Crystal; Space group; Case; Functional; Remark; Energy of formation [eV]
Sr2ZrAlO6; Fm-3m; neutral Zr vacancy, 40-atom cell, from the pure elements; DFT-r2SCAN; -; 18.09
rhombohedral niobium tungsten sulfide (NbWS4); R3m; neutral S vacancy defect (site 7 of 8), 36-atom cell, chemical potentials of the pure elements; optB88-vdW; doubtful: it includes the strain energy of another functional's geometry; 3.81